First-principles data

4H-SiC (space group P63mc), interstitial Na, 4H polytype, charge +1 by DFT-PBEsol (remark: from a small supercell, whose images affect the defect strongly) -> on-site IFC of Na (softest axis) 15.8 eV/Å², intermediate principal value of the onsite force-constant tensor Φii of the sodium atom 22.9 eV/Å², on-site IFC of Na (stiffest axis) 22.9 eV/Å²